DFT results

Within PET-OMAD-S (machine-learned potential), Nb$_3$TiCN$_3$ (P3m1, trigonal) is found to have a bulk modulus of 280 GPa. CoZr$_3$Hf$_3$Sb$_2$ (P$\bar{6}$2m, hexagonal) was studied in PET-OMat-S (machine-learned potential), where its bulk modulus equals 115 GPa. ZrKCs$_2$OF$_5$ (I4mm, tetragonal) was studied in r²SCAN, where its bulk modulus equals 37 GPa. Ru$_2$CoSb (Fm$\bar{3}$m, cubic) was studied in r²SCAN, where its bulk modulus equals 227 GPa. AlAg$_6$Ni (P4/mmm, tetragonal) was studied in MACE-MPA-0 (machine-learned potential), where its bulk modulus equals 91 GPa. Within PBEsol, UCu2P2O10 (C2/m) is found to have a bulk modulus of 81 GPa. InYSe2 (Cmme) was studied in SevenNet-0 (machine-learned potential), where its bulk modulus equals 30 GPa. BaLa2Ir (R-3m) (on the lattice of BaLa2Co) was studied in PET-OMat-S (machine-learned potential), where its bulk modulus equals 22 GPa.